DFT results

1. diamond cubic Si (Fd-3m), Ge on Si's site next to Zn on Si's site, charge -1, spin 1/2, about Cs symmetry, nucleus: Si with 4 Si at 2.36 Å, 3.81 Å from the atom with the most spin, mean of 2 alike: HSE06 hybrid DFT (remark: sensitive to the k-mesh) Voronoi atomic spin population ρ 0.034 electrons, atomic s spin population ρs (PAW sphere) 0.002 electrons, integrated p spin density inside the atomic PAW sphere 0.014 electrons, Nd↑ − Nd↓ in the atom's PAW sphere 0.001 electrons